BaS3 (barium trisulfide) (P21212), La_Ba defect (10-fold site), 1 in 8; LDA; theoretical gap between filled and empty levels: 0.000 eV
In8P3Sb5 (R3m), V_In^{0} defect (site 8 of 8), 48-atom cell; PBEsol (remark: doubtful: it relaxed to a cell whose proportions differ from the given one's by over 8%); theoretical gap between filled and empty levels: 0.000 eV
GeBi2Te4 (R-3m), Si substituting for Te (3-fold site), 25% Si; optB86b-vdW; theoretical gap between filled and empty levels: 0.000 eV
Ge4Si3C3 (Cm), neutral Ge vacancy (next to 1 Ge and 3 Si), 30-atom cell; MS2; theoretical gap between filled and empty levels: 0.000 eV
chalcopyrite cadmium tin diarsenide, Zr_Sn defect, 1 in 8; PBEsol; theoretical gap between filled and empty levels: 0.000 eV
Cd2Hg3Zn2Te7 (Cm); HISS; theoretical gap between filled and empty levels: 0.856 eV
SrCuBi (P63/mmc), Cd substituting for Cu, 1 in 8; LDA; theoretical gap between filled and empty levels: 0.000 eV
Sc7InN8 (Pmmm), C_N defect (site 2 of 5), 1 in 16; HSE06; theoretical gap between filled and empty levels: 0.000 eV
In4P2AsSb (Amm2), S_As defect (site 1 of 2), 25% S; HSE06; theoretical gap between filled and empty levels: 0.000 eV
Cu2CoSnSe4 (I-42m), Ge substituting for Sn, 1 in 4; r2SCAN; theoretical gap between filled and empty levels: 0.146 eV
ScInSe2 (R-3m), neutral In-on-Sc antisite, 28-atom cell; WC; theoretical gap between filled and empty levels: 0.000 eV
stannite-type Cu2CdSnTe4, Mo_Cu defect, 1 in 8; PBEsol; theoretical gap between filled and empty levels: 0.000 eV